* H3SeBr (space group R3m): HSE06+D3 theoretical Eg 5.23 eV
* ordered SiS0.5Se1.5 (space group Cm): DFT (LDA) theoretical widest gap in the density of states around EF 1.923 eV, theoretical energy gap between occupied and unoccupied states 1.923 eV
* Ca4MgAg5 (space group P4/mmm): DFT-PBEsol electronic DOS in a window of about ±0.4 eV centered on the Fermi energy 0.554 states/eV per atom
* Pb6S2TeSe3 (space group C2): TPSSh theoretical Eg 0.85 eV
* ordered Ba0.5Sr0.5Pt4B (space group P6/mmm), Pt_B[0] center, 36 atoms per supercell: DFT-HSE06 electronic DOS in a window of about ±0.4 eV centered on the Fermi energy 0.384 states/eV per atom
* Ni4Cu (space group I4/m): HSE12s (remark: doubtful: the cells may be in different spin or electronic states, so their differences needn't come from the stated change) magnetic moment per atom 0.76 μB per atom
* Mg2Ir5B2Ge (space group P4/mbm), Sn substituting for Ge, 1 in 4: DFT-PBEsol electronic DOS in a window of about ±0.4 eV centered on the Fermi energy 0.170 states/eV per atom
* Ca2Fe2Ge2N (space group C2/m): PBEsol+DMFT largest lasting magnetic moment of any d shell in the paramagnetic regime 0.266 Bohr magnetons, maximum instantaneous local moment of a d shell 1.820 Bohr magnetons
* Cs2CuAuCl2Br4 (space group I4/mmm), (100) surface, 14.9 Å film: DFT-HSE06 specific surface energy 0.08 J/m²
* BaAg2SiSe4 (space group I-42m): DFT (LDA) enthalpy of formation -0.76 eV/atom
* Sm6O6TeS2 (space group P-31m): SevenNet-0 (machine-learned potential) volume 18.9 Å^3/atom
* Nb4Pd3PtGe4 (space group Pm): DFT-r2SCAN electronic DOS in a window of about ±0.4 eV centered on the Fermi energy 0.542 states/eV per atom, Hill shear modulus 66.60 GPa, Young's modulus E in the Hill approximation 179.2 GPa, mixing enthalpy with respect to Pnma NbPtGe and Pnma NbPdGe -3.152 meV/atom, polycrystalline Poisson's ratio ν (Hill average) 0.345, speed of sound (longitudinal, polycrystalline) 5.246 km s⁻¹
* H4NI (space group P4/nmm), sheet, 2 layers: DFT (LDA) VBM depth below vacuum 6.91 eV
* Sr4Sb2N (space group I4/mmm), (1 0 0)-oriented surface, 10.0 Å thick film: DFT-HSE06 electronic DOS in a window of about ±0.2 eV centered on the Fermi energy 0.959 states/eV per atom
* La6GeTe5 (space group C2/m), Cl_Te center (site 3 of 3), site fraction 1/15: DFT-r2SCAN lattice constant a 7.888 Å, length of lattice vector b 13.69 Å, lattice constant c 7.900 Å, avg. dopant–NN distance (6 neighbors) 3.300 Å, volumetric strain based on volume per atom -0.939 %
* Sr2Pd3Ge (space group R-3m), V_Pd[0] center, 24 atoms per supercell: DFT (LDA) electronic DOS in a window of about ±0.4 eV centered on the Fermi energy 0.437 states/eV per atom
* MoRh8 (space group I4/mmm): DFT-r2SCAN volume 13.9 Å^3/atom
* D019 Ti3In (space group P63/mmc), Bi_Ti center, site fraction 1/18: LAK (remark: doubtful: the average over energy may be far from the value at the Fermi level itself, and can even change the other way) electronic DOS in a window of about ±0.4 eV centered on the Fermi energy 1.041 states/eV per atom
* La2ZnVO6 (space group R-3), (11-20)-oriented surface, 8.4 Å thick film: DFT-HSE06 magnetic moment per atom 0.10 μB per atom
* MgRh2NiN (space group P4/mmm), Mn substituting for Ni, 1 in 6: DFT-r2SCAN (remark: doubtful: it includes the strain energy of another functional's geometry) energy of substitution -0.68 eV
* ScHfN2 (space group P63/mmc), neutral N vacancy, 32-atom cell: DFT-r2SCAN electronic DOS in a window of about ±0.4 eV centered on the Fermi energy 0.282 states/eV per atom
* NaScBi2O6 (space group R3): RS-DDH theoretical widest gap in the density of states around EF 2.147 eV, theoretical energy gap between occupied and unoccupied states 2.147 eV
* Sc2Rh3Sn2 (space group R3m), Bi_Sn center (11-fold site), site fraction 1/8: PET-OMat-S (machine-learned potential) energy of substitution 0.51 eV
* ordered GeSe0.25S0.25Te0.5, sheet: DFT-r2SCAN (remark: doubtful) CBM depth below vacuum 3.53 eV
* Si4CGe3 (space group I-42m), B_C center, site fraction 1/8: r2SCAN+D3(BJ) (remark: doubtful: it includes the strain energy of another functional's geometry) energy of substitution 0.05 eV
* Hf6VAs2 (space group P31m), Nb substituting for Hf (12-fold site), 1 in 18: DFT-r2SCAN energy of substitution -0.09 eV
* ordered Ga0.625Al0.375P0.625As0.375 (space group P1), V_Ga[0] center (site 1 of 5), 32 atoms per supercell: DFT (LDA) (remark: doubtful: the moment doesn't fit the electron count, so bands are partly filled on this k-mesh) theoretical energy gap between occupied and unoccupied states 0.000 eV
* Ti6AuAs2 (space group P-62m), (10-10) surface, 18.2 Å film: SOGGA (remark: doubtful: it includes the strain energy of another functional's geometry) specific surface energy 2.16 J/m²
* BaIr2As2 (space group I4/mmm), (1 0 0)-oriented surface, 8.1 Å thick film: HSEsol (remark: doubtful: it includes the strain energy of another functional's geometry) specific surface energy 0.96 J/m²
* CuAu-ordered GaP0.5As0.5 (space group P-4m2), Si_Ga center, +1% equibiaxial strain parallel to (001), Si doping level 6.25%: DFT-PBEsol lattice constant a 3.962 Å, lattice constant c 5.486 Å, avg. dopant–NN distance (4 neighbors) 2.349 Å, volumetric strain based on volume per atom -0.169 %
* MnIr4 (space group I4/m), (0 0 1)-oriented surface, 5.7 Å thick film: BLYP (remark: not the ground state) magnetic moment per atom 0.56 μB per atom
* ordered Sc4FeIn1.5Ga1.5 (space group I4/mmm): DFT-r2SCAN electronic DOS in a window of about ±0.4 eV centered on the Fermi energy 0.474 states/eV per atom